Compound	Case	Functional	Remark	ε(0/-1) − E_VBM, In0.5Ga0.5As [eV]
an O vacancy with added H near the interface of Al2O3 on As-terminated In0.5Ga0.5As(001)	1.8 Å into the amorphous Al2O3 from interface 1, the upper As-terminated (001) face of In0.5Ga0.5As against Al2O3	HSE06	one site in one model; a metastable level; the glass itself may hold the carrier; this method missed its lab check	0.40